Formula & Symmetry & Case & Theory & Remark & Result \\
\hline
zirconium trialuminide (Al$_3$Zr) & Pm$\bar{3}$m, cubic & $\mathrm{V_{Zr}}$–$\mathrm{C_{i}}$ & r2SCAN meta-GGA & not checked against measurements & E$_f$ − E$_f$,min for C sites, Al-rich limit bounded by zero native defect formation energy 0.02 eV; E$_f$ − E$_f$,min for C sites, Zr-rich limit bounded by zero native defect formation energy 1.38 eV; E$_f$ − E$_f$,min for C sites at mid-range chemical potentials 0.70 eV \\
titanium disilicide (TiSi$_2$) & Cmcm, orthorhombic & point defect $\mathrm{C_{i}}$ & r2SCAN meta-GGA & not checked against measurements & E$_f$ − E$_f$,min for C sites, Si-rich limit bounded by zero native defect formation energy 0.59 eV \\
Cu$_2$Al$_3$ & P$\bar{3}$m1, trigonal & C at a vacancy of Cu near Cu on Al's site, replacing one 2d Al atom & RPBE & not checked against measurements; a lower pair with a displaced host atom isn't counted; may depend on the cell's size & E$_f$ − E$_f$,min for C sites, Cu-rich limit bounded by zero native defect formation energy 0.00 eV; E$_f$ − E$_f$,min for C sites, Al-rich limit bounded by zero native defect formation energy 0.50 eV; E$_f$ − E$_f$,min for C sites at mid-range chemical potentials 0.24 eV \\
PtSi & Pnma & rearranged defect that began as C on Pt's site & DFT (PBEsol) & not checked against measurements; a lower pair with a displaced host atom isn't counted; the crystal distorts easily, so it may depend on the cell; a host atom left its site as it relaxed & E$_f$ − E$_f$,min for C sites, Pt-rich limit bounded by zero native defect formation energy 0.00 eV; E$_f$ − E$_f$,min for C sites, Si-rich limit bounded by zero native defect formation energy 0.00 eV; E$_f$ − E$_f$,min for C sites at mid-range chemical potentials 0.00 eV \\